underdense amorphous InGaZnO4 of density 5.24 g/cm³, O atom (neighbours Ga at 1.93 Å (which has 4 O), In at 2.20 Å (5 O), In at 2.26 Å (5 O), In at 2.28 Å (5 O); 2.64 Å from the defect) at an O vacancy holding one H (charge -1; as H on metal; the missing O was bonded to 2 In and 1 Ga; nearest metals Ga at 1.8 Å, In at 2.2 Å, In at 2.5 Å, Ga at 3.2 Å and In at 3.5 Å) by LAK ΔSCF on r2SCAN geometries (remark: not checked against measurements; a learned potential made the glass; metals trap two of the electrons, and in HSE06 such forms are almost never as stable as charge +1; includes a lasting rearrangement of the glass; without the cell's charged background, about 0.2 eV higher per unit of positive charge) => O 1s core-level shift (CLS) from the mean O binding energy in the pristine film 0.48 eV
gaseous Zr(SiH3)4, name: tetrakis(silyl)zirconium by binary-encounter-Bethe (BEB) theory on Hartree-Fock orbitals with an ωB97M-V threshold (remark: not checked against measurements; Hartree-Fock's electronic state may differ from DFT's) => maximum total electron-impact ionization cross section 23.6 Å², electron energy at which the ionization cross section peaks 58 eV
one Ru atom on free-standing monolayer graphene with a single C vacancy at 2% biaxial stretching by rev-vdW-DF2 on r2SCAN+rVV10 geometries (remark: the same calculation in r2SCAN+rVV10 missed its lab check) => E_ads at the most favorable site, referenced to the isolated atom, positive for binding 9.55 eV, transition-state energy relative to the isolated atom, for passage through the sheet -6.21 eV, most favorable site energy, adatom on the perfect sheet as reference -7.48 eV, energy of the penetration transition state referenced to the adatom on the pristine sheet -4.15 eV
bare (111) face of copper, reaction HfCp(NMe2)3 → Hf(C5H5)(NMe2)2* + NMe2* (HfCp(NMe2)3 = (cyclopentadienyl)tris(dimethylamido)hafnium) at a full inhibitor layer of hexafluoroacetylacetone (enol) (bound by Hhfac → C5HO2F6* + ½ H2; 2.7 per nm²), less one molecule per cell,, 1.48 nm² periodic slab model by rev-vdW-DF2//r2SCAN+rVV10 (remark: not checked against measurements; the inhibitors move aside, over an unknown barrier) => ΔE, separated reactants → adsorbed products 0.34 eV
elemental silicon, vanadium at a substitutional site, lowest-energy structure taken separately for each charge by HSE06 => principal value of the isotropic elastic dipole tensor, P, for q = -1 and EF = E_VBM (positive = expansive) 4.2 eV
wurtzite AlN doped with Mg on 6.25% of cation sites and charge-compensated by vacancies on 2.08% of the N sites, cell and ions relaxed to zero stress, single Al45Mg3N47 SQS cell by HSE06 => static dielectric constant perpendicular to c at fixed strain 7.83, clamped static relative permittivity along the c axis 9.24
La at an Ti site in a-TiN, site-averaged by RPBE on r2SCAN geometries (remark: not checked against measurements; a learned potential made the glass; some hops differ from the host atom's; sites were chosen for an easy hop of the host's atom) => binding energy to a neighboring Ti vacancy (positive = attractive) 0.62 eV, activation energy of the vacancy hop relative to that of Ti itself (difference in barriers minus vacancy binding) -1.03 eV
W(110) (clean surface), ordered monolayer of the carboxylic acid C13H10O2 (R-COOH → RCOO* + ½ H2, R = biphenyl-4-yl) by optB88-vdW on rev-vdW-DF2 geometries (remark: not checked against measurements; a small difference, which magnifies errors; at one density or more, a carboxylate has bent over, and binds through its carbon too) => energy change per molecule added on taking the packing density from 3.54 to 4.04 per nm² (negative if energy is released) -3.9 eV
gas-phase reaction GeMe(NH2)3 → Ge(NH2)3 + Me by a collision-limit estimate on CCSD(T)//PBE0-D3(BJ) (remark: not checked against measurements) => common logarithm of an upper bound on the high-pressure-limit rate constant in s⁻¹ at 200 °C -18.3, common logarithm of an upper bound on the high-pressure-limit rate constant in s⁻¹ at 300 °C -11.9, common logarithm of an upper bound on the high-pressure-limit rate constant in s⁻¹ at 400 °C -7.5
interstitial C at the coincidence interface of tetragonal MoSi2(110) with N-terminated TiN(111), one solute per 0.71 nm² of interface, lattice-matched at 4:9 surface cells with a 0.1° twist, mismatch strain of 0.9% and 0.6% taken up by TiN by r2SCAN (remark: not checked against measurements; an idealized interface, with no sites tried inside the TiN) => segregation energy of the most favorable segregation site, with respect to an interstitial site in bulk MoSi2 (negative for binding) -3.73 eV
gas-phase abstraction Ni(tmeda)Cl2 + CH3 → Ni(tmeda)Cl + CH3Cl, tmeda: tetramethylethylenediamine by transition-state theory with Eckart tunneling on r2SCAN-D4//ωB97X-D3(BJ) (remark: not checked against measurements; spin-contaminated; a far lower saddle may exist) => log10 of the high-pressure-limit rate constant (cm³ molecule⁻¹ s⁻¹) at 100 °C -22.2, log10 of the high-pressure-limit rate constant (cm³ molecule⁻¹ s⁻¹) at 200 °C -20.5, log10 of the high-pressure-limit rate constant (cm³ molecule⁻¹ s⁻¹) at 300 °C -19.3, log10 of the high-pressure-limit rate constant (cm³ molecule⁻¹ s⁻¹) at 400 °C -18.4
cleavage of the W–O bond by H2SO4 in water for the WO2(OH)-OWO2OH cluster model of WO3, 3 extra explicit H2O, [preassociated etchant] = 1 M, via initial coordination of the entering group to the metal by PBE0-D3(BJ)/SMD//B3LYP-D4 (remark: this method missed its lab check; includes the metal's uptake of water; the metal may hold too few waters; forms with a further bridge, which can be much lower, were left out) => free energy of the pre-reaction complex with respect to the isolated reactants at 25 °C -8.3 kJ mol⁻¹, first transition-state free energy referenced to the reactants at infinite separation (tungsten–oxygen bond formation, 25 °C) 4.6 kJ mol⁻¹, free energy of intermediate 1 (bond not yet cleaved, new ligand other than water bound to the metal) at 25 °C with respect to the separated reactants -22.9 kJ mol⁻¹, Gibbs free energy of TS2 (W–O bond formation) relative to the separated reactants at 25 °C -3.6 kJ mol⁻¹, G_rel of intermediate 2 after coordination of a new non-water ligand to the metal and before bond cleavage (25 °C, reference: separated reactants) -10.2 kJ mol⁻¹, free energy at 25 °C of the third activated complex (cleavage of the W-O bond) with the separated reactants taken as zero 17.7 kJ mol⁻¹
the reaction 7 Al(CH3CH(CH2)CH3)3(g) + TiCl4(g) → Al3Ti(s) + 4 Al(CH3CH(CH2)CH3)2Cl(g) + 13 CH3C(CH2)CH3(g) + 13/2 H2(g) by ωB97M(2) with measured sublimation enthalpies and rev-vdW-DF2's formation energy of the solid (remark: the same calculation in ωB97M-V missed its lab check) => reaction enthalpy at 298 K 6.51 eV
amorphous In-Ga-Zn oxide (In:Ga:Zn = 3:1:2), O vacancy (charge +1; the missing O was bonded to 1 In, 1 Ga and 2 Zn; nearest metals In at 1.8 Å, Zn at 2.2 Å, Zn at 2.6 Å, Ga at 3.0 Å and Ga at 3.6 Å) by LAK on r2SCAN geometries (remark: not checked against measurements; a learned potential made the glass; this form is never the stable one in HSE06) => RMS field spread σB of the whole In, Ga and H EPR hyperfine pattern about its center of gravity 496.1 mT, standard deviation of the full EPR spectrum due to In, Ga and H hyperfine splittings excluding the largest-contributing nucleus 10.1 mT, normalized participation ratio of the spin density (~170-atom cell) 0.035
pair of neutral Ga and Pd atoms in vacuum, lowest-energy state found, with respect to the isolated atoms by scalar-relativistic r2SCAN (remark: not checked against measurements) => E_int at R = 0.3 Å 8909.8 eV, E_int at R = 0.35 Å 5961.3 eV, E_int at R = 0.4 Å 4147.3 eV, E_int at R = 0.45 Å 2995.4 eV, E_int at R = 0.5 Å 2150.4 eV, E_int at R = 0.6 Å 1129.2 eV
the aqueous cleavage of the Hf-O bond of Hf(OH)3-OSi(OH)3 (a cluster model of a silicate of Hf) by H3PO4, 3 further explicit waters, etchant at 1 mol/L, a path on which the metal first binds the new group by LC-ωPBE-D3(BJ)/SMD//B3LYP-D4 (remark: this method missed its lab check; includes the metal's uptake of water; the metal may hold too few waters; forms with a further bridge, which can be much lower, were left out) => free energy of the pre-reaction complex with respect to the isolated reactants at 25 °C -67.1 kJ mol⁻¹, first transition-state free energy referenced to the reactants at infinite separation (hafnium–oxygen bond formation, 25 °C) -26.1 kJ mol⁻¹, free energy of intermediate 1 (bond not yet cleaved, new ligand other than water bound to the metal) at 25 °C with respect to the separated reactants -88.3 kJ mol⁻¹, G_rel of intermediate 2 after coordination of a new non-water ligand to the metal and before bond cleavage (25 °C, reference: separated reactants) -62.8 kJ mol⁻¹, free energy at 25 °C of the third activated complex (cleavage of the Hf-O bond) with the separated reactants taken as zero -32.9 kJ mol⁻¹, relative free energy of the product complex (PC) at 25 °C, with the sum of the isolated reactants set to zero -57.7 kJ mol⁻¹
OH-terminated amorphous HfO2 (6.7 OH nm⁻²), reaction O-[C3H9Si]* + HfCp2Cl2 → O-Hf(C5H5)2Cl* + [C3H9Si]Cl (HfCp2Cl2 = dichlorobis(cyclopentadienyl)hafnium) at a full inhibitor layer of (dimethylamino)trimethylsilane (bound by SiMe3(NMe2) + H* → SiC3H9* + C2H7N; 2.5 per nm²), 1.19 nm² periodic slab model by rev-vdW-DF2//r2SCAN+rVV10 (remark: not checked against measurements; one patch of a glass that a learned potential made) => reaction energy from the separated reactants to the separated products 0.19 eV
layered hexagonal phase of AlN containing zinc at 25% and tantalum at 12.5% of the cation sites, constrained to stay flat, cell and ions relaxed to zero stress, single Al30Zn12Ta6N48 SQS cell by LDA (remark: not checked against measurements) => energy relative to the wurtzite-type (B4) structure 131.5 meV per formula unit
WO3 [P21/c], F on O's site, on the 4e site with 2 W neighbours at a mean 1.91 Å, in the growth that favours it most, with chemical potentials relative to the elements of -3.08 eV for F and -2.3 eV for O by r2SCAN with HSE06 band edges (remark: not checked against measurements) => formation energy (charge +1, Fermi level at VBM) -3.03 eV, formation energy ΔEf with the Fermi level at the center of the bandgap -1.47 eV
interstitial K atom in porous organosilicate glass (SiCOH) with two methyls per three Si atoms, for q = 0, averaged over cells with only the lowest-energy site of each counted by DD-PBE0 on r2SCAN geometries (remark: not checked against measurements; the glass is a bond-switching model; charge or spin leaves the guest in some cells) => solution energy relative to a free potassium atom -0.06 eV
Ir single atom on a free-standing 1H-WS2 monolayer with a single O-for-S substitution in the top S layer, transition state for permeation through the layer by r2SCAN+rVV10 => height above the mid-plane of the sheet -0.12 Å, q_Bader(Ir) 0.00 e, Hirshfeld moment on Ir 0.10 μB, net spin moment 1 μB, shortest Ir–S distance d_min 2.25 Å, shortest Ir–W distance d_min 2.38 Å
wurtzite Al0.67Sc0.33N with In on 4.17% of the cation sites, stress-free, one quasi-random Al30Sc16In2N48 cell, uniform polarization reversal through the layered hexagonal structure by PBEsol (remark: not checked against measurements) => ΔEsw (switching barrier) 65.5 meV per formula unit, end-point energy difference of the switching path (final minus initial) at fixed dopant arrangement 3.0 meV per formula unit, Ps = ΔP/2 along the c axis 108.9 μC cm⁻²
Cl at the Ir(111)/TiN(111) coincidence interface with Ti-terminated TiN, one solute per 1.02 nm² of interface, lattice-matched at 16:13 surface cells with a 13.9° twist, mismatch strain of 0.8% and 0.8% taken up by TiN by RPBE (remark: not checked against measurements; an idealized interface, with no sites tried inside the TiN) => solute segregation energy to the lowest-energy site from a substitutional site in bulk Ir (negative if bound) -1.50 eV
gas-phase reaction WF6 + Si(OCH3)(OSiH3)3 → W(CH3O)F5 + SiF(OSiH3)3, second reactant: a molecular model of a methoxy group; surface modeled: silica by ωB97X-D3(BJ) => new W–O bond length in the first product 1.81 Å, W–O Mayer bond order in the first product (new bond) 1.31, net atomic charge of W in the first product by Hirshfeld partitioning 0.94 e, Si-F bond length in the second product (bond formed by the reaction) 1.58 Å, MBO(Si–F) for the new bond in the second product 1.22, Hirshfeld (stockholder) charge on the reaction-centre Si of the second product 0.63 e